Computed values

r2SCAN molecular dynamics gives one impact of a neutral 25 eV Ar atom on α-quartz SiO2(0001) with 9.7 geminal silanols/nm² and 2.8 added HF/nm² (incident along the normal, on a line that passes 1.49 Å from H 2.4 Å above the top and 1.65 Å from O 1.6 Å above the top, slab at 0 K) (remark: the total energy wasn't well conserved; one trajectory, not a mean) a maximum Si recoil energy in the slab of 2.28 eV, a maximum O recoil energy in the slab of 8.41 eV, a maximum H recoil energy in the slab of 0.44 eV and a maximum F recoil energy in the slab of 0.17 eV.